DFT results

[PET-MAD-S 1.6 (machine-learned potential)] tetragonal TiBaN2 (space group I-42d), P = 20 GPa: average volume per atom = 14.5 Å3/atom
[HISS] orthorhombic Pt2ScLa (space group Amm2): average volume per atom = 22.0 Å3/atom
[LDA] trigonal InRaO6I (space group P312): electron effective mass = 0.44 m_e
[HLE17] tetragonal Zn2CuPd (space group P4/mmm): density of states within about 0.2 eV of the Fermi energy = 0.290 states/eV per atom, average Fermi velocity = 10.19 10⁵ m/s